Computed values

Rh3InBi2 (P63/mcm) / GGA-PBEsol / resistivity at 300 K of a square wire 8 nm wide, with spin-orbit coupling 13.4 μΩ cm
monoclinic MgBe3Te4 (C2, No. 5) / r2SCAN+rVV10 / energy of formation -0.56 eV/atom
tetragonal Bi4O4SeCl2 (I4/mmm, No. 139) / Meep, on r2SCAN with the gap of HSE06 / wire-grid extinction ratio at 248 nm 44.9 dB / wire-grid transmittance at 248 nm 36 %
cubic WMoO6 (Fm-3m, No. 225) / r2SCAN+U / net moment 0.00 μB/atom
trigonal Li6Zn5Mo11N22 (P3m1, No. 156) / r2SCAN+rVV10 / bulk modulus 200 GPa
hexagonal Hf4GaSnC2 (P-6m2, No. 187) / GGA-PBEsol / shear modulus 105 GPa / Young's modulus 256 GPa
orthorhombic Y3Ge7 (Cmmm, No. 65) / r2SCAN, for the best-conducting or the mean polarisation / energy of the lowest plasmon for the best-conducting or the mean polarisation 16.00 eV
orthorhombic La2Rh3Ga9 (Cmcm, No. 63) / r²SCAN / net moment 0.00 μB/atom
2H delafossite CuCoO2, temperature: 300, mass of: Co, mass: 27.0 / Boltzmann equation in r2SCAN+U, with Co's mass set to 27 / mean lattice thermal conductivity at 300 K by the Boltzmann equation in r2SCAN+U, with one element's mass changed 118.41 W/(m K) / lattice thermal conductivity in its best direction at 300 K by the Boltzmann equation in r2SCAN+U, with one element's mass changed 125.18 W/(m K) / lattice thermal conductivity in its worst direction at 300 K by the Boltzmann equation in r2SCAN+U, with one element's mass changed 104.86 W/(m K) / ratio of the best direction's lattice thermal conductivity to the worst's at 300 K by the Boltzmann equation in r2SCAN+U, with one element's mass changed 1.19 / mean lattice thermal conductivity with one isotope of each element at 300 K by the Boltzmann equation in r2SCAN+U, with one element's mass changed 120.88 W/(m K) / mean width of the phonons, as a share of their frequency, at 300 K by the Boltzmann equation in r2SCAN+U, with one element's mass changed 1.43 %
hexagonal LiAuIn (P6_3/mmc, No. 194) / r²SCAN / net moment 0.00 μB/atom
Mg3Sb2 (I41/acd), temperature: 300 / r²SCAN / lattice thermal conductivity along c at 300 K by the Boltzmann equation in r2SCAN 2.48 W/(m K); vs measured: Mg3Sb2 (P-3m1): thermal conductivity = 1.4 W/(m K) (300 K)
orthorhombic BAsO3 (P2_12_12_1, No. 19) / HSE06+D3 / highest vibration at Γ, without the longitudinal shift, in HSE06 1452 cm⁻¹ / share of the strongest infrared line in the strength of all, in HSE06 24 % / strength of the strongest infrared line in HSE06 1129 km/mol per formula unit / strength per volume of all the infrared lines in HSE06 73.75 km/mol per Å³ / frequency of the strongest infrared line in HSE06 1293 cm⁻¹